First-principles data

At the r²SCAN+rVV10 level, a surface W atom (bonded to 10 W, and to C of the adsorbate; level with the adsorbate-free surface's top heavy atom) beside intact adsorbed aniline on bare W(110) surface (surface coverage 0.88 nm⁻²) shows a shortest W–W bond length of 2.68 angstrom, a largest bond length d(W–W) of 3.18 angstrom and a length of the W-C bond to the adsorbed species of 2.44 angstrom.